compound & symmetry & case & functional & remark & result \\
\hline
YCo2Ge2 & I4/mmm & +3% biaxial strain in the (001) plane & BEEF-vdW & - & DOS near EF (about ±0.2 eV) 0.968 states/eV per atom; strain energy Es 15.73 meV per atom; average in-plane normal stress (+ tensile, − compressive) 5.054 GPa \\
Zr4ZnInN2 & P-6m2 & - & r²SCAN+rVV10+SOC & - & DOS near EF (about ±0.2 eV) 0.341 states/eV per atom \\
orthorhombic Ga2NSb & Pmc21 & +2.4% uniaxial strain parallel to [100] & LDA+SOC & - & DOS near EF (about ±0.2 eV) 0.167 states/eV per atom \\
monoclinic Zr5Nb & C2/m & - & LDA & - & DOS near EF (about ±0.2 eV) 1.470 states/eV per atom \\
PtTa2S4Se2 & C2/m & - & r²SCAN+D3(BJ) & - & DOS near EF (about ±0.2 eV) 0.154 states/eV per atom \\
orthorhombic MgTiZnGa & Pmmm & - & vdW-DF-cx & - & DOS near EF (about ±0.2 eV) 0.456 states/eV per atom; mean Fermi speed 4.321 10⁵ m/s \\
tetragonal SrCuGa & P4/nmm & - & r²SCAN & - & DOS near EF (about ±0.2 eV) 0.687 states/eV per atom; intraband plasma frequency ωp (isotropic average) 4.292 eV; ħω_p,ab 4.980 eV; ħω_p,c 2.378 eV; orientationally averaged ρλ figure of merit 13.96 10⁻¹⁶ Ω m²; (ρλ)_ab 10.39 10⁻¹⁶ Ω m² \\
CdAu2Zn & P4/mmm & - & AM05 & - & DOS near EF (about ±0.2 eV) 0.237 states/eV per atom; mean Fermi speed 13.48 10⁵ m/s \\
rhombohedral perovskite LaCuO3 & - & biaxially strained by -0.5% in the (10-10) plane & TM & - & DOS near EF (about ±0.2 eV) 0.270 states/eV per atom \\
tetragonal ScSb2 & I4/mcm & - & LDA+SOC & - & DOS near EF (about ±0.2 eV) 0.727 states/eV per atom \\
tetragonal ordered Hf0.5Ti0.5Al & P4/mmm & shear strain of +3% between the [001] and [110] directions & WC+SOC & - & DOS near EF (about ±0.2 eV) 0.840 states/eV per atom; mean Fermi speed 3.924 10⁵ m/s \\
rock-salt ZrC & Fm-3m & -1% uniaxial strain along [111] & rSCAN & - & DOS near EF (about ±0.2 eV) 0.134 states/eV per atom; strain energy Es 1.624 meV per atom; stress along the uniaxial loading direction (positive for tension) -4.065 GPa \\
cubic La6In2NO & Fm-3m & - & r²SCAN & doubtful & DOS near EF (about ±0.2 eV) 0.476 states/eV per atom \\
hexagonal Sc4GaC2Sb & P-6m2 & - & r²SCAN & - & DOS near EF (about ±0.2 eV) 0.264 states/eV per atom \\
Ga4AlAs2Bi3 & Imm2 & - & r²SCAN & - & DOS near EF (about ±0.2 eV) 0.021 states/eV per atom \\
monoclinic AgAl3 & C2/c & - & HSE06 & - & DOS near EF (about ±0.2 eV) 0.284 states/eV per atom \\
orthorhombic CaHg & Cmcm & - & HSE06 & - & DOS near EF (about ±0.2 eV) 0.590 states/eV per atom; mean Fermi speed 5.588 10⁵ m/s \\
ScPtAgIn & F-43m & - & HSE12 & - & DOS near EF (about ±0.2 eV) 0.365 states/eV per atom; mean Fermi speed 7.658 10⁵ m/s \\
tetragonal Ba2TaSnO6 & P4/mmm & -0.75% uniaxial strain parallel to [110] & r²SCAN+SOC & - & DOS near EF (about ±0.2 eV) 0.110 states/eV per atom; strain energy Es 0.566 meV per atom; stress along the uniaxial loading direction (positive for tension) -1.681 GPa \\
rhombohedral Ag4CaSb2 & R-3m & - & LDA & - & DOS near EF (about ±0.2 eV) 0.177 states/eV per atom \\
tetragonal PdNiSn2 & P4/mmm & - & HISS & - & DOS near EF (about ±0.2 eV) 0.360 states/eV per atom; mean Fermi speed 8.053 10⁵ m/s \\
orthorhombic CuAl5 & Pmmm & - & PBEsol & - & DOS near EF (about ±0.2 eV) 0.348 states/eV per atom; intraband plasma frequency ωp (isotropic average) 9.835 eV; orientationally averaged ρλ figure of merit 6.440 10⁻¹⁶ Ω m² \\
tetragonal LaCo2B2 & I4/mmm & biaxially strained by -2% in the (001) plane & HSE06 & - & DOS near EF (about ±0.2 eV) 0.314 states/eV per atom; strain energy Es 11.90 meV per atom; average in-plane normal stress (+ tensile, − compressive) -7.428 GPa \\
tetragonal CaLaYAg & P4mm & - & r²SCAN & - & DOS near EF (about ±0.2 eV) 1.243 states/eV per atom; intraband plasma frequency ωp (isotropic average) 2.707 eV; ħω_p,ab 3.250 eV; ħω_p,c 0.926 eV; orientationally averaged ρλ figure of merit 24.27 10⁻¹⁶ Ω m²; (ρλ)_ab 17.19 10⁻¹⁶ Ω m² \\